Computed values

compound, space group, system, method, energy relative to the unstrained cell [meV/atom], "mean in-plane stress, positive in tension [GPa]"
cubic CsSnBr3, Pm-3m, +1.2% biaxial strain in the (111) plane, PET-MAD-S 1.6 (machine-learned potential), 0.887, 0.302